Simulation summary

single Cu adatom on Ni(111) with both in-plane lattice constants reduced by 1.5% by RPBE -> dTS(ad–Ni), shortest, lowest-barrier hop 2.35 Å, adatom height at the transition state of the easiest hop, relative to the clean surface's outermost atom 1.92 Å, atoms-in-molecules (AIM) charge at the saddle point of the minimum-barrier hop 0.09 e, abs(ms) of the adatom from Hirshfeld partitioning, saddle point of the lowest-barrier hop 0.04 μ_B
single Ni adatom on a pseudomorphic Ni monolayer on Cu(100) by DFT (PBEsol) (remark: the added element's arrangement is assumed) -> dTS(ad–Ni), shortest, lowest-barrier hop 2.17 Å, adatom height at the transition state of the easiest hop, relative to the clean surface's outermost atom 1.55 Å, atoms-in-molecules (AIM) charge at the saddle point of the minimum-barrier hop 0.07 e, abs(ms) of the adatom from Hirshfeld partitioning, saddle point of the lowest-barrier hop 0.89 μ_B